Calculated properties

According to ωB97M-V/SMD//B3LYP-D4 with no outer waters, the water-solvated [La(HO2)2(OH)(H2O)3] complex (roughly dodecahedral, singlet, ligand bound by 2 O and 2 OH, protonated at coordinated O ×2; ligand, in any protonation state: peroxide) has an IAO partial charge of La of 1.73 e, an average charge of one HO2 ligand from intrinsic atomic orbital analysis of -0.63 e, a mean IAO charge of the aqua ligands of 0.04 e, a partial charge on the hydroxide ligand from intrinsic atomic orbital analysis of -0.58 e and an IAO partial charge of the most positively charged hydrogen atom of 0.428 e.